crystal & case & theory & remark & TS distance between the Zn and N atoms that become bonded [Å] & TS distance between the C and H atoms that become bonded [Å] & R(Zn-C) in the transition-state geometry, bond broken [Å] & R(N-H) in the transition-state geometry, bond broken [Å] & lower bound on ν_imag at the transition state [cm⁻¹] \\
\hline
GaN (10-10) surface, otherwise clean & reaction Zn(C2H5)2(g) + NH2* → NH(ZnC2H5)* + C2H6(g) (exchange with a surface group; the two bonds swap partners) at a surface Ga atom, H on an adjacent N, 1.32 nm² surface cell & r2SCAN+rVV10 & the saddle covers only a later part of the step & 1.92 & 1.31 & 3.67 & 1.51 & 1086 \\